DFT results

At the ωB97X-D3(BJ) level, gaseous TaF3Cl2⁻ (doublet, anion of: dichlorotrifluorotantalum) shows a zero-point energy correction of 0.210 eV, a lowest normal-mode frequency (harmonic) of 45 cm^-1 and a highest normal-mode frequency (harmonic) of 635 cm^-1.

According to ωB97X-D3(BJ), gaseous Ta(NEt)Br3 (name: tribromo(ethylimido)tantalum) has a zero-point energy correction of 2.021 eV.

At the ωB97X-D3(BJ) level, gaseous SnH3(OH)⁺ (doublet, cation of: trihydrido(hydroxo)tin) shows a zero-point energy correction of 0.849 eV, a lowest normal-mode frequency (harmonic) of 111 cm^-1 and a highest normal-mode frequency (harmonic) of 3642 cm^-1.

At the ωB97X-D3(BJ) level, gaseous BeS (name: beryllium monosulfide) shows a zero-point energy correction of 0.065 eV and a vibrational wavenumber in the harmonic approximation of 1042 cm^-1.

At the ωB97X-D3(BJ) level, gaseous SnCl(OEt)⁻ (doublet, anion of: chloro(ethoxo)tin) shows a zero-point energy correction of 1.913 eV.

According to ωB97X-D3(BJ), gaseous SiCl(OH)3⁻ (doublet, in loosely held pieces, anion of: chlorotrihydroxysilane) (remark: the ion is at best metastable) has a zero-point energy correction of 1.194 eV, a lowest normal-mode frequency (harmonic) of 50 cm^-1 and a highest normal-mode frequency (harmonic) of 3866 cm^-1.

According to ωB97X-D3(BJ), gaseous ZnCl(iPr-amd)⁺ (doublet, cation of: chloro(N,N'-diisopropylacetamidinato)zinc) has a zero-point energy correction of 6.691 eV.

At the ωB97X-D3(BJ) level, gaseous RuH(PF3)⁺ (triplet, cation of: hydrido(trifluorophosphine)ruthenium) shows a zero-point energy correction of 0.483 eV, a lowest normal-mode frequency (harmonic) of 106 cm^-1 and a highest normal-mode frequency (harmonic) of 2183 cm^-1.

According to ωB97X-D3(BJ), gaseous VO2F (name: fluorodioxovanadium) has a zero-point energy correction of 0.233 eV.

According to ωB97X-D3(BJ), gaseous As(OMe)3⁺ (doublet, cation of: trimethoxyarsine) has a zero-point energy correction of 3.463 eV.

According to ωB97X-D3(BJ), gaseous As(OMe)2⁻ (singlet, anion of: dimethoxoarsenic) has a zero-point energy correction of 2.251 eV.

According to ωB97X-D3(BJ), gaseous VOBr⁻ (quartet, anion of: bromooxovanadium) has a zero-point energy correction of 0.081 eV.